Simulation summary

HSE predicts that Ta₃Cu₂ (I4/mmm, No. 139) (at 4 gigapascals) has a D(E) averaged from about 0.2 eV below to about 0.2 eV above E_F of 0.438 states/eV per atom.
rVV10 predicts that Be₄TeS₃ (Pm, No. 6) has a B_0 of 35 GPa.